First-principles data

BaAg2Sn2 in I4/mmm, La substituting for Ba, 1 in 5; rev-vdW-DF2 (remark: doubtful: it includes the strain energy of another functional's geometry); substitution energy E_sub: 0.07 eV